Simulation summary

Q: What does r²SCAN give for Mg_{i} in trigonal C1 W2 [P-31m, no. 162]?
A: The Bader charge on Mg is 1.56 e, the magnetic moment on the Mg atom is 0 μ_B, the V_rel is 12.7 Å^3, the d_min(Mg-C) is 2.25 angstrom and the d_min(Mg-W) is 2.39 angstrom.

Task: estimate the r²SCAN result for an O atom (bonded to 2 In and 2 Ga; 3.38 Å from the defect) at an O vacancy (charge 0; the missing O was bonded to 2 In and 1 Zn; nearest metals In at 1.9 Å, Zn at 2.3 Å, Zn at 2.6 Å, In at 2.7 Å and Zn at 3.2 Å) in amorphous In-Ga-Zn oxide (In:Ga:Zn = 2:1:2) (remark: such values missed their lab check; a learned potential made the glass; it may ionize in a larger cell).
Answer: NQCC C_Q for ¹⁷O 3.66 MHz and EFG asymmetry parameter η 0.18

Task: estimate the LDA on r2SCAN+rVV10 geometries result for a free-standing (100) film of 6 cation layers cut from polar orthorhombic (Pca21) Hf0.5Zr0.5O2 (polar axis c, Hf and Zr in alternate planes, 1×2 cell, bare, doped with 2 Dy for Hf and 1 O vacancy per 51 Å² cell, dopants in the middle layers) (remark: not checked against measurements; the doped film is only metastable; includes a rearrangement of a face).
Answer: E_sol per Dy (bixbyite Dy2O3 → monoclinic HfO2) 0.427 eV per Dy

Q: What does collision-limit rate theory on ωB97M-V//ωB97X-D3(BJ) give for the gas-phase abstraction SiH(N(CH3)2)3 + Br → Si(N(CH3)2)3 + HBr (remark: no saddle was found, and the real rate may be far lower)?
A: The common logarithm of an upper bound on the second-order rate coefficient in cm³ molecule⁻¹ s⁻¹ at 100 °C in the infinite-pressure limit is -13.2, the common logarithm of an upper bound on the second-order rate coefficient in cm³ molecule⁻¹ s⁻¹ at 200 °C in the infinite-pressure limit is -12.0, the common logarithm of an upper bound on the second-order rate coefficient in cm³ molecule⁻¹ s⁻¹ at 300 °C in the infinite-pressure limit is -11.1 and the common logarithm of an upper bound on the second-order rate coefficient in cm³ molecule⁻¹ s⁻¹ at 400 °C in the infinite-pressure limit is -10.5.

Q: What does HSE06 give for Ru_{i} in cubic Al3 As4 In1 [P-43m, no. 215] (ordered alloy) (remark: a lower state may be missing; less sure for a partly filled d or f shell; this method missed its lab check)?
A: The double donor level (2+/+) above Ev is 0.41 eV, the double donor level (2+/+) below Ec is 1.74 eV, the donor level (+/0) above Ev is 0.86 eV and the donor level (+/0) below Ec is 1.29 eV.

Task: estimate the r2SCAN with semicore states result for a Ga atom (bonded to 4 O at 1.83 to 1.86 Å) in amorphous ternary oxide containing indium and gallium in a mole ratio of 1 to 5 (quenched, defect-free, sample ID 7) (remark: such values missed their lab check; a learned potential made the glass).
Answer: ⁷¹Ga quadrupolar coupling constant C_Q 18.4 MHz

Task: estimate the harmonic transition-state theory on rev-vdW-DF2 result for the decomposition of surface-bound CH2CC to surface-bound CH2 and C2 on aluminum-terminated Ni2Al3(10-11) (remark: this method missed its lab check on barriers).
Answer: base-10 logarithm of the forward reaction rate constant in s⁻¹ at 200 °C 0.4, base-10 logarithm of the forward reaction rate constant in s⁻¹ at 300 °C 2.7, base-10 logarithm of the forward reaction rate constant in s⁻¹ at 400 °C 4.3 and log10 of the reverse reaction rate per site in s⁻¹ at unit coverages and 300 °C 3.8

Q: What does HSE06 give for a V_O–2F complex near the o-Hf0.5Zr0.5O2(100)/a-Al2O3 interface (0.0 Å into the a-Al2O3 from interface 1) (remark: one site in one model; this method missed its lab check)?
A: The isotropic Zr-91 hyperfine coupling constant of the atom with the largest spin density, charge state -1 is 55.8 MHz.

Q: What does optB86b-vdW on r2SCAN geometries give for Mn on V's site in V2N [P-31m] (remark: not checked against measurements)?
A: The defect formation energy of dissolved Mn, chemical potentials fixed by bulk Mn and bulk V is 1.22 eV.

Task: estimate the r²SCAN result for the substitutionally Bi-doped Σ9 (221)[1-10] symmetric tilt boundary in fcc Al (bismuth at an areal density of one atom per 0.48 nm² of interface, tensile loading normal to the interface at 0 K, no transverse strain allowed, 80-site bicrystal with a minimum width of 5.6 Å and interfaces 14 Å apart) (remark: not checked against measurements; a rearranged structure's, as it gave way in part first, so it may depend much on the loading steps; usually a few % past an instability).
Answer: ideal tensile strength (ITS, max. normal stress) 6.5 GPa

Q: What does r2SCAN+rVV10 give for the etch step (*NH)SiF(CH3)2 + H2O(g) → *NH2 + SiF(CH3)2(OH)(g) (H2O breaking the last Si-N back bond) on α-cristobalite SiO2 cut along the (101) plane and hydroxylated to 4.9 Q³ Si–OH groups per nm² (periodic slab with a lateral area of 1.63 nm²)?
A: The interatomic distance between the newly bonded N and H atoms in the product is 1.01 angstrom.

Task: estimate the HSE06 result for Co_{Zr} in monoclinic ZrO2 [P2_1/c, no. 14] (charge +1, spin 2, about C1 symmetry, nucleus: O with 1 Co at 1.92 Å and 2 Zr at 2.08 to 2.09 Å, 1.92 Å from the atom with the most spin) (remark: a lower, rearranged state exists; the ground state is unsure).
Answer: principal component of A(¹⁷O) with the smallest absolute value -7.10 MHz, oxygen-17 hyperfine interaction tensor eigenvalue with the middle absolute value -7.28 MHz, ¹⁷O A-tensor eigenvalue of largest magnitude 9.10 MHz and core spin-polarisation contribution to A_iso(¹⁷O) -4.97 MHz